Compound & Case & Theory & Remark & Result \\
\hline
gaseous CHF2 & name: difluoromethyl radical & r2SCAN-D4//ωB97X-D3(BJ) & - & ionization energy (adiabatic) 8.82 eV \\
gaseous IrClBr2 & name: dibromochloroiridium & B2GP-PLYP-D3(BJ)//ωB97X-D3(BJ) & not checked against measurements; a ground state's spin is unsure & ionization energy (adiabatic) 9.08 eV; electron affinity E(optimized neutral) − E(optimized anion) 3.32 eV; anion VDE 3.55 eV \\
gaseous Hf(NMe2)(NEtMe) & name: (dimethylamido)(ethylmethylamido)hafnium & ωB97M-V//ωB97X-D3(BJ) & not checked against measurements & ionization energy (adiabatic, cation rearranged) 5.56 eV \\
gaseous CH3CHSSCH2CH3 & - & ωB97M-V//ωB97X-D3(BJ) & not checked against measurements & ionization energy (adiabatic) 6.44 eV \\
gaseous GaMe & name: methylgallium & CCSD(T)//ωB97X-D3(BJ) & not checked against measurements & ionization energy (adiabatic) 7.89 eV \\
gaseous Fe(NH2) & name: amidoiron & ωB97M-V//ωB97X-D3(BJ) & not checked against measurements; a ground state's spin is unsure & ionization energy (adiabatic) 6.95 eV \\
gaseous SF & name: sulfur monofluoride & ωB97M-V//ωB97X-D3(BJ) & - & ionization energy (adiabatic) 10.15 eV; electron affinity E(optimized neutral) − E(optimized anion) 2.24 eV \\
gaseous Co(SiCl3)(CO)2 & name: dicarbonyl(trichlorosilyl)cobalt & B2GP-PLYP-D3(BJ)//ωB97X-D3(BJ) & not checked against measurements; a ground state's spin is unsure; spin-contaminated & ionization energy (adiabatic) 7.19 eV; electron affinity E(optimized neutral) − E(optimized anion) 2.36 eV \\
gaseous WSF & name: fluorosulfidotungsten & CCSD(T)//ωB97X-D3(BJ) & not checked against measurements & ionization energy (adiabatic) 8.47 eV; electron affinity at the fixed neutral geometry 1.91 eV \\
gaseous SnMe2(CH2Ph) & name: (benzyl)dimethyltin & ωB97M-V//ωB97X-D3(BJ) & not checked against measurements & ionization energy (adiabatic) 6.04 eV \\
gaseous Se(NH2)(OiPr) & name: amido(isopropoxo)selenium & CCSD(T)//ωB97X-D3(BJ) & not checked against measurements; the ion is at best metastable & ionization energy (adiabatic) 8.02 eV \\
gaseous SnCl4(py) & name: tetrachloro(pyridine)tin & B2GP-PLYP-D3(BJ)//ωB97X-D3(BJ) & not checked against measurements; DFT may falsely share the charge between the ion's pieces & adiabatic IP (cation fragments into a weakly bound complex) 9.44 eV \\